Calculated properties

At the r2SCAN ΔSCF on HSE06 geometries level, an O atom (bonded to 3 Al at 1.79 to 1.84 Å; 5.2 Å from the defect's centre; 3.1 Å into the amorphous Al2O3 from the interface at the Ga face (0001) of GaN) at an O vacancy (charge +2; 1.1 Å into the amorphous Al2O3 from the interface at the Ga face (0001) of GaN) in a stack of Al2O3 on GaN(0001) (remark: atoms' shifts narrowly missed their lab check; one small model of the interface; the glass has partly ordered; includes a wider rearrangement of the stack) shows an O 1s binding energy shift with respect to the same atom without the defect of 0.93 eV. According to r2SCAN ΔSCF on r2SCAN+rVV10 geometries, an O atom (in HO2; bonded to O, and to Hf of the surface) of reacted H2O2 (split into HO2 (on Hf) and H (on O)) on HfO2(001) (monoclinic, clean surface) (coverage 0.95 per nm²) (remark: not checked against measurements; the surface is metastable, as it has a lower form; other products may be lower; less sure, as electrons probably drifted into a level that the hole pulls down) has an O 1s core-level shift (CLS) referenced to the O with H and O as bonded neighbors in isolated gas-phase H2O2 of -2.91 eV and a final-state (screening) part of the O 1s shift relative to O bonded to H and O in gaseous H2O2 of -3.05 eV. At the LAK ΔSCF on r2SCAN geometries level, an O atom (neighbours Ga at 1.86 Å (which has 4 O), In at 2.05 Å (5 O), Ga at 2.23 Å (5 O)) in amorphous InGaZnO_x (In/Ga/Zn molar ratio 2/3/1) (defect-free, quenched sample 6) (remark: not checked against measurements; a learned potential made the glass) shows a ΔEB(O 1s) with respect to the pristine-film O average of 0.13 eV. According to HSE06 ΔSCF, an O atom (bonded to 3 Al at 1.75 to 1.86 Å; 1.6 Å from the defect's centre; 2.2 Å into the amorphous Al2O3 from the interface) at an O vacancy (charge 0; 1.7 Å into the amorphous Al2O3 from the interface) in a stack of Al2O3 on cation-terminated In0.5Ga0.5As(001) (remark: atoms' shifts narrowly missed their lab check; one small model of the interface; the alloy is an ordered stand-in; includes a wider rearrangement of the stack; its carriers may lie in a trap of the stack's own) has an O 1s XPS peak shift toward higher binding energy from the average position inside the amorphous Al2O3 before the defect is introduced of 1.05 eV. According to HSE06 ΔSCF on r2SCAN geometries, an O atom (neighbours Ga at 1.95 Å (which has 5 O), Zn at 1.96 Å (4 O), Zn at 2.00 Å (4 O), In at 2.10 Å (4 O)) in amorphous InGaZnO_x (In/Ga/Zn molar ratio 2/1/2) (defect-free, quenched sample 7) (remark: not checked against measurements; a learned potential made the glass) has a ΔEB(O 1s) with respect to the pristine-film O average of 0.58 eV. According to LAK ΔSCF on r2SCAN geometries, the O atom (of those within 4 Å) whose 1s level changes most at an O vacancy (charge 0) in amorphous In-Ga-Zn oxide (In:Ga:Zn = 1:1:2) (remark: not checked against measurements; a learned potential made the glass; some sites may ionize in a larger cell; some sites aren't minima in HSE06; some sites include a lasting rearrangement of the glass) has an avg. ΔBE(O 1s) (32 sites, vs. mean O BE of the defect-free film) of -0.07 eV, a minimum ΔEB(O 1s) over 32 sites, referenced to the mean for O in the defect-free film of -1.17 eV, a XPS binding-energy shift of O 1s from the oxygen average in the defect-free film (highest value among 32 sites) of 0.81 eV, a 1σ width of the O 1s core-level shift (CLS) distribution for 32 sites of 0.47 eV, an O 1s core-level binding energy shift relative to the O average in the defect-free film, averaged over the 4 sites bonded to 2 Ga and 1 Zn of 0.23 eV and an O 1s core-level binding energy shift relative to the O average in the defect-free film, averaged over the 3 sites bonded to 1 Ga and 3 Zn of 0.33 eV. At the r2SCAN ΔSCF on HSE06 geometries level, an O atom (bonded to 3 Zr at 2.07 to 2.15 Å; 2.0 Å from the defect's centre; 3.9 Å into the amorphous ZrO2 from the interface) at an O vacancy (charge +2; 5.7 Å into the amorphous ZrO2 from the interface) in a stack of amorphous ZrO2 on an amorphous Al2O3 substrate (remark: atoms' shifts narrowly missed their lab check; one small model of the interface; includes a wider rearrangement of the stack) shows an O 1s XPS peak shift toward higher binding energy from the average position inside the amorphous ZrO2 before the defect is introduced of 0.92 eV. At the HSE06 ΔSCF level, an O atom (bonded to 1 Ga at 1.83 Å, 1 Al at 1.86 Å and 1 Zn at 1.98 Å; 3.0 Å from the defect's centre; 0.8 Å into the amorphous InGaZnO4 from the interface) at a Ga vacancy with added 2 H (charge -1; 2.3 Å into the amorphous InGaZnO4 from the interface) in a stack of amorphous Al2O3 on an amorphous InGaZnO4 substrate (remark: atoms' shifts narrowly missed their lab check; one small model of the interface; includes a wider rearrangement of the stack; an unsure alignment; the passivant doesn't stay bonded at the defect) shows an O 1s XPS peak shift toward higher binding energy from the average position inside the amorphous InGaZnO4 before the defect is introduced of -0.20 eV. At the r2SCAN ΔSCF level, Hf incorporated on the Si sublattice neighboring S incorporated on the O sublattice (HfSi–SO) in alpha-quartz SiO2 (charge 0, atom: O with 1 Si at 1.60 Å and 1 Hf at 1.92 Å, 1.9 Å from the defect) (remark: such values missed their lab check) shows an O 1s XPS chemical shift relative to the defect-free host of -0.99 eV, an initial-state component of the oxygen 1s XPS chemical shift, referenced to the defect-free host of -0.34 eV and a final-state contribution to the O 1s core-level shift relative to the perfect crystal of -0.65 eV. At the HSE06 ΔSCF on r2SCAN geometries level, an O atom (neighbours Zn at 1.90 Å (which has 4 O), Zn at 1.97 Å (4 O), In at 2.11 Å (6 O)) in amorphous InGaZnO_x (In/Ga/Zn molar ratio 1/3/6) (defect-free, quenched sample 8) (remark: not checked against measurements; a learned potential made the glass) shows a ΔEB(O 1s) with respect to the pristine-film O average of -1.07 eV. According to LAK ΔSCF on r2SCAN geometries, the O atom (of those within 4 Å) whose 1s level changes most at an O vacancy holding one H (charge -1; with two electrons trapped on metals) in amorphous ternary oxide containing indium and gallium in a mole ratio of 1 to 5 (remark: not checked against measurements; a learned potential made the glass; without the cell's charged background, about 0.2 eV higher per unit of positive charge; some sites may ionize in a larger cell; some sites aren't minima in HSE06; some sites include a lasting rearrangement of the glass; most sites are probably less stable than at charge +1) has an avg. ΔBE(O 1s) (29 sites, vs. mean O BE of the defect-free film) of -0.42 eV, a minimum ΔEB(O 1s) over 29 sites, referenced to the mean for O in the defect-free film of -1.42 eV, a XPS binding-energy shift of O 1s from the oxygen average in the defect-free film (highest value among 29 sites) of 0.98 eV, an O 1s BE shift vs. the defect-free film's O mean (average of the 12 sites with 3 Ga as bonded neighbors) of -0.13 eV and an O 1s core-level binding energy shift relative to the O average in the defect-free film, averaged over the 10 sites bonded to 1 In and 2 Ga of -0.62 eV. According to r2SCAN ΔSCF, an O atom (neighbours Ga at 1.85 Å (which has 4 O), Ga at 1.87 Å (4 O), Zn at 1.94 Å (3 O); 2.62 Å from the defect) at an O vacancy (charge 0; the missing O was bonded to 2 In, 1 Ga and 1 Zn; nearest metals Zn at 1.7 Å, In at 2.1 Å, In at 2.1 Å, Ga at 2.5 Å and In at 3.3 Å) in amorphous In-Ga-Zn oxide (In:Ga:Zn = 1:2:1) (remark: not checked against measurements; a learned potential made the glass) has a ΔEB(O 1s) with respect to the pristine-film O average of 0.16 eV.